Calculated properties

When the Y-Sc compound Y$_3$Sc [Imm2] is calculated with r2SCAN, the C11 is 84.8 GPa, the C12 is 17.0 GPa, the C13 is 32.5 GPa, the C22 is 84.0 GPa, the C23 is 18.9 GPa and the C33 is 84.7 GPa.
We ran r²SCAN+rVV10 on the nickel rhodium telluride NiRhTe$_4$ [P2/m] and found that its C46 is 7.6 GPa.